1. full-Heusler Fe₂VSn: r²SCAN directionally averaged linear thermal expansion coefficient α_L at 100 K 7.6 ×10⁻⁶ K⁻¹, directionally averaged linear thermal expansion coefficient α_L at 200 K 11.4 ×10⁻⁶ K⁻¹, directionally averaged linear thermal expansion coefficient α_L at room temperature 12.5 ×10⁻⁶ K⁻¹, directionally averaged linear thermal expansion coefficient α_L at 400 K 13.0 ×10⁻⁶ K⁻¹, directionally averaged linear thermal expansion coefficient α_L at 500 K 13.3 ×10⁻⁶ K⁻¹, directionally averaged linear thermal expansion coefficient α_L at 700 K 13.6 ×10⁻⁶ K⁻¹
2. BaSrTa₂O₇ in Immm, No. 71: r²SCAN directionally averaged linear thermal expansion coefficient α_L at 100 K 5.5 ×10⁻⁶ K⁻¹, directionally averaged linear thermal expansion coefficient α_L at 200 K 8.0 ×10⁻⁶ K⁻¹, directionally averaged linear thermal expansion coefficient α_L at room temperature 9.1 ×10⁻⁶ K⁻¹, directionally averaged linear thermal expansion coefficient α_L at 400 K 9.7 ×10⁻⁶ K⁻¹, directionally averaged linear thermal expansion coefficient α_L at 500 K 10.0 ×10⁻⁶ K⁻¹, directionally averaged linear thermal expansion coefficient α_L at 700 K 10.3 ×10⁻⁶ K⁻¹